Formula; System; Theory; Remark; Activation energy for molecular desorption from the Arrhenius equation at 250 °C [eV]; Decadic logarithm of the molecular desorption rate constant in s⁻¹ at 150 °C; Decadic logarithm of the molecular desorption rate constant in s⁻¹ at 250 °C; Decadic logarithm of the molecular desorption rate constant in s⁻¹ at 350 °C; Decadic logarithm of the molecular desorption rate constant in s⁻¹ at 450 °C
amorphous SiO2 with a methylated surface, used as a model of SiOCH, having 2.8 Si-CH3 and 1.4 OH per square nanometer; butanethiol adsorbed, 1.45 nm² cell; transition-state theory on HSE06-D3(BJ)//r²SCAN+rVV10; "not checked against measurements; one patch of a glass that a learned potential made; the slab may have a lower form"; 0.76; 7.9; 9.6; 10.8; 11.6